Computed values

| Crystal | Space group | Case | Method | Remark | Smallest-magnitude principal value of the ⁶⁷Zn hyperfine tensor [MHz] | Intermediate-magnitude principal value of the ⁶⁷Zn hyperfine tensor [MHz] | Largest-magnitude principal value of the ⁶⁷Zn hyperfine tensor [MHz] |
|---|---|---|---|---|---|---|---|
| wurtzite ZnO | P63mc | N on O's site next to N on O's site, charge -1, spin 1/2, about Cs symmetry, nucleus: Zn with 1 N at 1.96 Å and 3 O at 1.98 to 2.00 Å, 1.96 Å from the atom with the most spin | hybrid DFT (HSE06) | the isotropic part lacks core polarization | 12.9 | 13.1 | 27.3 |
| indium gallium zinc oxide | P2/m, no. 10 | Se-for-O substitution, Ga and Zn ordered in rows, charge +3, spin 1/2, on the O site with 1 Ga and 3 In at a mean 2.15 Å, about C1 symmetry, nucleus: Zn with 4 O at 1.94 to 2.15 Å, 2.92 Å from the atom with the most spin | hybrid DFT (HSE06) | this charge is never the stable one; the isotropic part lacks core polarization | -4.98 | -5.80 | -6.18 |